At the DFT-r2SCAN level, an H interstitial defect near the HfO<sub>2</sub>–GaAs(110) interface (1.7 Å into the amorphous HfO2 from interface 2, the lower (110) face of GaAs against HfO2, bonded to 1 O at charge +1, bonded to 1 Ga + 1 Hf at charge -1) (remark: one site in one model; one charge is only metastable; the H stays a proton, with its electrons on the stack's own atoms; its depth differs with its charge; the same calculation in HSE06 missed its lab check) shows a transition level above valence band of GaAs (0/-1) of -0.06 eV. According to TASK, an O vacancy near the interface of Al2O3 on Ga-terminated GaAs(001) (1.3 Å into the amorphous Al2O3 from interface 2, the lower cation-terminated (001) face of GaAs against Al2O3, at a site bonded to 2 Al + 1 Ga) (remark: one site in one model; the same calculation in HSE06 missed its lab check) has a transition level above valence band of GaAs (+1/0) of 0.74 eV. At the HISS level, V_P close to the coherent In<sub>0.5</sub>Ga<sub>0.5</sub>P/GaAs(001) heterointerface, In<sub>0.5</sub>Ga<sub>0.5</sub>P strained to GaAs (distance into In<sub>0.5</sub>Ga<sub>0.5</sub>P from interface 1: 0.7 Å, first coordination shell of 3 Ga and 1 In) (remark: one site in one model; includes a wider rearrangement of the stack; not converged with the cell's size; the same calculation in HSE06 missed its lab check) shows a transition level above valence band of GaAs (-1/-3) of 1.48 eV. According to HISS, a near-interface interstitial H atom in the pseudomorphic Al<sub>0.25</sub>Ga<sub>0.75</sub>As-on-GaAs(001) stack (0.1 Å deep in GaAs (interface 1), coordination 1 As + 1 Ga in charge state +1, 1 Ga in charge state -1) (remark: one site in one model; a metastable level in HSE06; the same calculation in HSE06 missed its lab check) has a transition level above valence band of GaAs (+1/0) of 1.41 eV and a transition level above valence band of GaAs (0/-1) of 0.63 eV.